Compound & System & Theory & Remark & Defect level (+3/+1) above E_V of a-In2O3 [eV] \\
\hline
Ga on In's site with added H near the interface of amorphous HfO2 on amorphous In2O3 & 3.1 Å into the amorphous In2O3 from interface 1 & HISS & one site in one model; the same calculation in HSE06 missed its lab check & 1.96 \\